formula & case & functional & remark & segregation energy from the film's middle (negative if favorable) [eV per Ge] \\
\hline
free-standing (111) slab of polar orthorhombic (Pca21) Hf$_{0.5}$Zr$_{0.5}$O$_{2}$ with 6 cation layers & polar axis c, Hf and Zr in alternate planes, with 1 × (OH⁻ added on the positive face and H⁺ added on the negative face), doped with 1 Ge for Hf per 45 Å² cell, dopants in the outermost cation layer at the polarization's negative face & PBEsol on r2SCAN+rVV10 geometries & the same calculation in r2SCAN+rVV10 missed its lab check; includes a lasting rearrangement of the host & -0.577 \\